Formula; Method; Shortest distance across [Å]
I-42d ZnSnAs2(100) on F-43m GaSb(100), fit 2; r²SCAN+rVV10; 2.48